| formula | space group | case | theory | result |
|---|---|---|---|---|
| EuCuSF | No. 129 | - | PBEsol+SOC | magnetic moment per atom 1.74 μB/atom |
| Hf7In | No. 65 | at 3 GPa | DFT-PBEsol | mean atomic volume 20.8 Å3/atom |
| NaCu2LaSb2 | No. 164 | - | DFT-PBEsol | mean atomic volume 23.2 Å3/atom |
| Nb3Ru4Cu | I4/mmm | - | DFT-HSE06 | computed energy gap 0.00 eV |